First-principles data

r2SCAN gives a Ti–Ca defect pair (Ti<sub>Zr</sub>–Ca<sub>Zr</sub>) in monoclinic zirconium(IV) oxide (space group P2<sub>1</sub>/c) (net charge -2 e) (remark: such values missed their lab check) an initial-state O 1s binding-energy shift from the perfect crystal (one atom 0.8 Å from the defect's centre) of -0.19 eV, an initial-state O 1s binding-energy shift from the perfect crystal (one atom 2.3 Å from the defect's centre) of -0.11 eV, an initial-state O 1s binding-energy shift from the perfect crystal (one atom 2.4 Å from the defect's centre) of -0.04 eV, an initial-state O 1s binding-energy shift from the perfect crystal (one atom 2.5 Å from the defect's centre) of -0.67 eV, an initial-state O 1s binding-energy shift from the perfect crystal (one atom 3.0 Å from the defect's centre, the lower in value of 2 sorts there) of -0.88 eV and an initial-state O 1s binding-energy shift from the perfect crystal (one atom 3.0 Å from the defect's centre, the higher in value of 2 sorts there) of -0.54 eV.